Computed values

At the r²SCAN level, the (As_Ga + Be_Ga) complex in cubic GaAs (net charge +1 e) (remark: such values missed their lab check; one k-point can split like atoms by about 0.3 eV) shows an initial-state As 3d core-level binding energy shift relative to the pristine crystal for an atom 1.4 Å from the defect center of 0.82 eV, an initial-state As 3d core-level binding energy shift relative to the pristine crystal for an atom 2.0 Å from the defect center of 2.39 eV, an initial-state As 3d BE shift vs. the perfect crystal (avg. of 2 atoms, 3.0 Å from defect center) of -0.08 eV, an initial-state As 3d BE shift vs. the perfect crystal (avg. of 2 atoms, 3.2 Å from defect center) of 0.99 eV, an initial-state As 3d core-level binding energy shift relative to the pristine crystal for an atom 4.0 Å from the defect center of -0.08 eV and an initial-state As 3d core-level binding energy shift relative to the pristine crystal for an atom 4.3 Å from the defect center of 1.01 eV.
At the r²SCAN level, the (Sn_In + V_As) complex in CuAu-I ordered In₀.₅Ga₀.₅As (space group P4̄m2, no. 115) ((001) layers occupied alternately by In and Ga (in practice a mostly random solid solution), charge q = 0) (remark: such values missed their lab check; one k-point can split like atoms by about 0.3 eV) shows an initial-state As 3d core-level binding energy shift relative to the pristine crystal for an atom 4.4 Å from the defect center of 0.15 eV, an initial-state As 3d core-level binding energy shift relative to the pristine crystal for an atom 4.9 Å from the defect center of -0.09 eV, an initial-state As 3d core-level binding energy shift relative to the pristine crystal for an atom 5.0 Å from the defect center of 0.21 eV and an initial-state As 3d core-level binding energy shift relative to the pristine crystal for an atom 5.1 Å from the defect center of -0.12 eV.
At the r²SCAN level, C on As's site next to interstitial H in cubic BAs (space group F-43m) (charge 0) (remark: such values missed their lab check; one k-point can split like atoms by about 0.3 eV) shows an initial-state As 3d BE shift vs. the perfect crystal (avg. of 3 atoms, 3.2 Å from defect center) of 0.14 eV, an initial-state As 3d BE shift vs. the perfect crystal (avg. of 4 atoms, 3.3 Å from defect center) of -0.06 eV and an initial-state As 3d BE shift vs. the perfect crystal (avg. of 3 atoms, 3.6 Å from defect center) of -0.09 eV.